At the LAK level, ordered Na$_{0.75}$Li$_{0.25}$BC in P-6m2 (remark: doubtful: the cell and its end members may not have kept one structure) shows an excess enthalpy over a mechanical mixture of P-6m2 NaBC and P-6m2 LiBC of 22.21 meV per atom.